Calculations on the O atom (of those within 4 Å) whose 1s level changes most at an O vacancy (charge +2) in amorphous In-Ga-Zn-O (In:Ga:Zn = 1:1:2) with r2SCAN with half a core hole (remark: such values missed their lab check; a learned potential made the glass; some sites aren't minima in HSE06; most sites include a lasting rearrangement of the glass) yield a 1-standard-deviation spread in the center of gravity of the O K-edge absorption spectrum over 35 sites of 0.31 eV, a site-averaged O K-edge NEXAFS centroid for the 3 atoms with a first coordination shell of 1 Ga and 2 Zn (528–548 eV window, 1 eV broadening, calibrated to the experimental peak position of ZnO) of 538.94 eV, a site-averaged O K-edge NEXAFS centroid for the 5 atoms with a first coordination shell of 1 Ga and 3 Zn (528–548 eV window, 1 eV broadening, calibrated to the experimental peak position of ZnO) of 538.86 eV, a site-averaged O K-edge NEXAFS centroid for the 3 atoms with a first coordination shell of 2 In and 2 Zn (528–548 eV window, 1 eV broadening, calibrated to the experimental peak position of ZnO) of 538.38 eV, a 3-site mean of the normalised first moment M_1/M_0 of the O K-edge XAS for absorbers bonded to 1 In, 1 Ga and 1 Zn (528–548 eV integration window, 1 eV broadening, calibrated against the measured ZnO peak) of 538.80 eV and a 5-site mean of the normalised first moment M_1/M_0 of the O K-edge XAS for absorbers bonded to 1 In, 1 Ga and 2 Zn (528–548 eV integration window, 1 eV broadening, calibrated against the measured ZnO peak) of 538.74 eV.